{"formula": "rhodium aluminide (RhAl)", "sg": "P2_13, #198", "xc": "PET-OMAD-S (machine-learned potential)", "longitudinal sound velocity v_l (polycrystalline) [km s⁻¹]": 5.717, "speed of sound (shear waves, polycrystal) [km s⁻¹]": 2.777, "θ_D^el [K]": 389.3}
{"formula": "NbCo2Pt", "sg": "P4/mmm, #123", "xc": "DFT-PBEsol", "longitudinal sound velocity v_l (polycrystalline) [km s⁻¹]": 5.943, "speed of sound (shear waves, polycrystal) [km s⁻¹]": 3.354, "θ_D^el [K]": 474.1}